First-principles data

At the PBEsol level, Ra3SrO4 (Cmmm) shows a formation energy of -2.43 eV/atom. According to r2SCAN, TiPdP (P-62m) has a formation energy of -0.97 eV/atom. At the r2SCAN+rVV10 level, Ag2CuAuGa8 (I4/mmm) shows a formation energy of -0.04 eV/atom. At the LDA level, Hf2Mo2CN3 (P4/mmm) (remark: doubtful: it includes the strain energy of another functional's geometry) shows a formation energy of -1.22 eV/atom. At the HSE06 level, Sr2Ni2In5Sn (C2) shows a formation energy of -0.38 eV/atom. At the PBEsol+D3 level, CsK2As (Fm-3m) shows a formation energy of -0.49 eV/atom. Experimentally, SiP (Cmc21) has a formation enthalpy of -62 kJ/mol, or -0.321 eV/atom (298 K, relative to white phosphorus). According to MACE-MPA-0+D3(BJ) (machine-learned potential), SiP (R3m) has a formation energy of -0.19 eV/atom. According to r2SCAN, AuLiF6 (R-3) has a formation energy of -1.64 eV/atom. According to r2SCAN, La2YCd (P4/mmm) has a formation energy of -0.13 eV/atom. At the vdW-DF-cx level, Mg3Co2Cu (Cmmm) shows a formation energy of 0.16 eV/atom. At the PBEsol level, YInSSe (R3m) shows a formation energy of -1.35 eV/atom. At the HSE06 level, Na2TiTeO6 (Fm-3m) shows a formation energy of -1.99 eV/atom. As measured, Pt2Si (I4/mmm) has a formation enthalpy of -213 kJ/mol (298 K). According to rev-vdW-DF2, Pt2Si (I4/mmm) has a formation energy of -0.63 eV/atom. According to r2SCAN+D4, B3GaN4 (P3m1) (remark: doubtful: it includes the strain energy of another functional's geometry) has a formation energy of -0.88 eV/atom. At the r2SCAN level, AlVO4 (F-43m) shows a formation energy of -2.86 eV/atom. At the LDA level, ScLaInSn (F-43m) (remark: doubtful: it includes the strain energy of another functional's geometry) shows a formation energy of -0.52 eV/atom.